Calculated properties

With r2SCAN meta-GGA, we obtain for Mo<sub>5</sub>Rh<sub>2</sub>Ta (P-4m2) (in the TaV<sub>5</sub>Rh<sub>2</sub> lattice) a near-Fermi-level density of states (DOS, window half-width ≈ 0.2 eV) of 1.020 states/eV per atom. Calculations on Au<sub>2</sub>PtZn (P4mm) with PET-OMat-S (machine-learned potential) yield a wavenumber of the lowest-lying optical phonon at the Brillouin zone centre (negative if imaginary) of 53.16 cm⁻¹. Calculations on RbSeO4 (P-1) (on the lattice of KSeO4) with r2SCAN meta-GGA (remark: without LO-TO splitting) yield a maximum zone-center phonon frequency (no LO-TO splitting) of 980 cm⁻¹. With r2SCAN meta-GGA, we obtain for Ti2NiAg (Fm-3m) a cell volume per atom of 15 Å³/atom. Calculations on ZrSe3 (P21/m) with rVV10 yield a wavenumber of the lowest-lying optical phonon at the Brillouin zone centre (negative if imaginary) of 41.58 cm⁻¹. Calculations on BaHfAs2 (P63/mmc) with MS-PBEl yield a near-Fermi-level density of states (DOS, window half-width ≈ 0.2 eV) of 0.171 states/eV per atom. Calculations on AgAu<sub>2</sub>In<sub>2</sub>Sn (P-4m2) with HSE06 hybrid DFT yield an incompressibility of 70 GPa. Calculations on Ba<sub>2</sub>O<sub>6</sub>YZr (C2/m) with r2SCAN meta-GGA yield a near-Fermi-level density of states (DOS, window half-width ≈ 0.2 eV) of 1.031 states/eV per atom. With revTPSS, we obtain for rhombohedral Ge₄SSeTe₂ (R3m) (under biaxial strain of -0.5% in the (0001) plane) a calculated minimum direct band gap of 0.714 eV. Calculations on Ga<sub>5</sub>Mg (R32) with HISS yield a cell volume per atom of 18 Å³/atom. Calculations on GeKMg<sub>3</sub>P<sub>4</sub>Rb (P2) (ε = +2.4% along [001], all other strain components zero) with DFT (PBEsol) yield a calculated band gap of 0.9 eV. Calculations on TaTi3Si2Ge2 (Pm) with r2SCAN meta-GGA yield a mass per unit volume of 7.077 g/cm³, an average nearest-neighbour interatomic distance of 2.510 Å, a lattice parameter a of 5.061 Å, a length of lattice vector b of 3.653 Å, a lattice parameter c of 7.131 Å and an interaxial angle β in the conventional cell of 110.6 °. With MN12-SX, we obtain for GaAl3P3Sb (Cm) (at 2 GPa) a calculated minimum direct band gap of 1.077 eV. With rVV10, we obtain for As<sub>2</sub>CdGe<sub>2</sub> (R-3m) a cell volume per atom of 23 Å³/atom. With DFT (PBEsol), we obtain for zinc silicon nitride (ZnSiN<sub>2</sub>) (R3m) (P = 10 GPa) a calculated band gap of 0.9 eV. Calculations on Au<sub>2</sub>Nb<sub>3</sub>Ta<sub>5</sub> (Amm2) with DFT (PBEsol) yield a v<sub>L</sub> (polycrystal) of 4.208 km/s, a shear sound speed (polycrystalline) of 1.845 km/s and a θ<sub>D</sub>^el of 239.3 K.